[r2SCAN] amorphous InGaZnO4, In atom (bonded to 6 O; 2.78 Å from the defect) at interstitial H (charge +1; as a hydroxyl; nearest metals Zn at 2.2 Å, In at 2.6 Å, Ga at 2.7 Å, In at 2.8 Å and Ga at 2.9 Å) (remark: such values missed their lab check, which had only other elements; a learned potential made the glass): C_Q(¹¹⁵In) = 106 MHz, EFG tensor asymmetry = 0.59